DFT results

| Formula | Space group | Functional | Remark | Result |
|---|---|---|---|---|
| Al₅Co₂Rh₂Ru | #8 | DFT (PBEsol) | - | lowest optical phonon at the zone centre (negative if imaginary) 163.5 cm⁻¹ |
| CsCaInBr6 | P312 | DFT (r2SCAN) | doubtful | hole mass (harmonic mean over directions) 4.393 m_e |
| TiCr₂Ag₂Se₆ | #162 | hybrid DFT (HSE06) | - | magnetic moment 0.55 μB/atom |
| AlCu₂Ti | #194 | DFT-LDA | doubtful: it includes the strain energy of another functional's geometry | formation energy -0.30 eV/atom |